Crystal  Space group  Case  Theory  Remark  Result
AlLuH6  Fm-3m, no. 225  -  PBEsol+D3(BJ)  -  mean electron mass 0.69 m_e
Cu2Zr2P3  P-1, no. 2  Sb_P (next to 4 Cu and 3 Zr), 1 of 12 replaced  PBEsol  -  substitution energy 1.9 eV
(110) SnNiSc surface  F-43m, no. 216  slab thickness = 10.8 Å  mBEEF  -  density of states within about 0.2 eV of the Fermi level 0.669 states/eV per atom
HfScGe2Sb2  Imma  -  r2SCAN  -  volume 21 Å³/atom
(11-20) ordered Cd0.5Zn0.5S0.75Te0.25 surface  R3m, no. 160  slab thickness = 4.0 Å  N12-SX  -  electron affinity 2.9 eV
(100) NiZrSi surface  Imm2, no. 44  slab thickness = 5.9 Å  MS1  -  work function 4.1 eV
AuAgYMg  I4/mmm, no. 139  -  r2SCAN  -  density of states within about 0.4 eV of the Fermi level 0.503 states/eV per atom; shear modulus (Hill average) 31.06 GPa; Young's modulus (Hill average) 82.23 GPa; energy of mixing from MgYAu2 and MgYAg2 in the P4/mmm structure -10.79 meV/atom; Poisson's ratio (Hill average) 0.324; longitudinal speed of sound in a polycrystal 3.765 km/s
MgCd3S3Se  P3m1  (11-20) surface, 4.1 Å film  r²SCAN+SOC  doubtful: it includes the strain energy of another functional's geometry  surface energy 0.4 J/m2
Cu3Ni6RuCo5  P31m, no. 157  -  PBEsol  -  volume 11 Å³/atom
ScAgSe2  P-3m1  -  LAK  -  calculated widest gap near the Fermi level 1.177 eV; calculated gap between filled and empty levels 1.177 eV
IrFe3Si4  R3, no. 146  Ge_Si (next to 6 Fe, 1 Ir and 6 Si), 1 of 16 replaced  r2SCAN  doubtful: the cells may differ in a second way, such as a distortion that only some of them made, so their differences needn't come from the stated change  substitution energy 0.8 eV
Pt6VTa  P4/mmm, no. 123  Ta_Pt⁰ (next to 8 Pt and 4 V), 32 atoms/cell  PBEsol+DMFT  -  largest lasting moment of a d shell in the paramagnet 2.121 μB; largest instantaneous moment of a d shell 2.619 μB
CsCeS2  R-3m  Cl substituting for S, 1 in 14  PBEsol  doubtful: the moment doesn't fit the electron count, so bands are partly filled on this k-mesh  net spin moment of the cell 7.762 μB; largest spin moment on one atom 0.983 μB
NdO2  C2/m, no. 12  -  PBEsol  -  lattice constant a 6.603 Å; lattice constant b 3.983 Å; lattice constant c 6.388 Å; density 7.035 g/cm³; mean distance to the nearest neighbour 2.042 Å; mean distance from Nd to its 7 nearest neighbours 2.410 Å
Al2Pt3Sr  P6/mmm, no. 191  -  HSE06  -  density of states within about 0.4 eV of the Fermi level 0.205 states/eV per atom
Al4SrO7  C2/c, no. 15  Te_Al (site 1 of 2), 1 of 8 replaced  SevenNet-0+D3(BJ) (machine-learned potential)  -  substitution energy 7.4 eV
CoTiSi  P-62m, no. 189  -  PBEsol  doubtful: two programs disagree under PBEsol  extinction coefficient at 589 nm 3.501
(100) NbLi3O4 surface  I4/mmm, no. 139  slab thickness = 6.1 Å  r2SCAN  -  calculated smallest direct gap 2.118 eV
BaCuAs  P63/mmc  neutral F interstitial, 24-atom cell  r²SCAN+SOC  -  density of states within about 0.4 eV of the Fermi level 0.187 states/eV per atom
Sc6FeZn5  Immm  (001) surface, 6.9 Å film  PBEsol  -  density of states within about 0.2 eV of the Fermi level 0.868 states/eV per atom
ZnS2C2O6F6  R-3, no. 148  -  r²SCAN+D3(BJ)  -  volume 13 Å³/atom
ordered Mg0.25Cd0.5Zn0.25Se  Pm, no. 6  H_i⁰, 32 atoms/cell  HSE06  -  calculated widest gap near the Fermi level 1.091 eV; calculated gap between filled and empty levels 0.616 eV; net spin moment of the cell 1 μB; largest spin moment on one atom 0.155 μB
ordered Mg0.5Hg0.5S  Cm, no. 8  -  PBEsol  -  lowest optical phonon at the zone centre (negative if imaginary) 25.70 cm⁻¹
GeHfO3  R3m  (11-20) surface, 5.8 Å film  r2SCAN  -  ionization energy 6.4 eV